According to DFT-HSE06, an As-site vacancy complexed with a substitutional Be impurity at the Ga site in AsGa (spin magnetic moments of 0 and 1 μB in charge states 0 and -1, respectively, metastable in charge state 0) (remark: one charge is never the lowest (negative U)) has a (-/0) CTL above the VBM of 1.11 eV and a (-/0) CTL below the CBM of 0.24 eV.

At the r2SCAN+rVV10 level, isolated Ca atom on a suspended pristine 1H-MoSe2 monolayer (remark: not checked against measurements; assumes that the spin changes freely) shows a trans-sheet penetration energy barrier measured from the as-landed position of 3.95 eV.